DFT results

| Crystal | System | Method | Remark | Result |
|---|---|---|---|---|
| beta-Ga₂O₃(010) bearing 2.9 terminal F/nm² and 8.7 bridging F/nm² after fluorination | etch step *GaF2 + *O + HF(g) + H2O(g) → *GaF2-F + *O-H + H2O(g) (HF splitting its H-F bond over GaF2 and O, with H2O as the proton's relay), at a site with one Ga that starts bonded to F at 1.75, F at 1.99, O at 1.87, O at 1.87 and O at 2.05 Å, 1.37 nm² cell | transition-state theory on r2SCAN+rVV10 | not checked against measurements; a barrierless path may exist; a higher saddle may lie on the way; the products lie above the transition state; the surface is metastable, as it has a lower form | log base 10 of the per-second reaction rate constant of the adsorbed species at 25 °C -9.9; log base 10 of the per-second reaction rate constant of the adsorbed species at 250 °C -0.1; log base 10 of the per-second reaction rate constant of the adsorbed species at 600 °C 5.2 |
| (0001)-oriented α-Al₂O₃ with a hydroxylated surface, 15.3 bridge-bonded OH per nm² | reaction (O)2Al(OiPr)* + H2O → (O)2Al(OH)* + iPrOH (co-reactant's ligand exchange; following O-H* + AlMe2(OiPr) → O-AlMe(OiPr)* + CH4 and then O-H* + O-AlMe(OiPr)* → (O)2Al(OiPr)* + CH4; the grafted Al is bonded to two O and one OH of the surface), in-plane supercell area 1.37 nm² | transition-state theory on HSE06-D3(BJ)//r2SCAN+rVV10 | r2SCAN+rVV10 missed its lab check on barriers; the products lie above the transition state | log10[k(300 °C)/s⁻¹], starting from the adsorbed state 5.7; log10[k(400 °C)/s⁻¹], starting from the adsorbed state 6.8 |
| 6-coordinate surface site on α-AlF₃(011̄2) | ligand transfer F* + Al(C2H5)3 → C2H5* + AlF(C2H5)2, which hands C2H5 to a top Al atom (originally bonded to 6 F), 1.92 nm² slab cell | transition-state theory on rev-vdW-DF2//r2SCAN+rVV10 | r2SCAN+rVV10 missed its lab check on barriers; a higher saddle may lie on the way; a lower path may exist; the products lie above the transition state | log10 of the kinetic constant in s⁻¹ for the adsorbed molecule passing over the barrier at 150 °C -1.0; log10 of the kinetic constant in s⁻¹ for the adsorbed molecule passing over the barrier at 250 °C 1.6; log10 of the kinetic constant in s⁻¹ for the adsorbed molecule passing over the barrier at 350 °C 3.4 |
| amorphous SiO2 with 4.1 OH per nm² | reaction O-H* + O-SbCl2* → (O)2SbCl* + HCl (later ligand exchange; following O-H* + SbCl3 → O-SbCl2* + HCl; the grafted Sb is bonded to one O of the surface), 1.45 nm² cell | transition-state theory on HSE06-D3(BJ)//r2SCAN+rVV10 | r2SCAN+rVV10 missed its lab check on barriers; one patch of a glass that a learned potential made; this method's largest rise lies between other states | lg(k/s⁻¹) at 100 °C 0.0; lg(k/s⁻¹) at 200 °C 2.6; lg(k/s⁻¹) at 300 °C 4.2; lg(k/s⁻¹) at 400 °C 5.4 |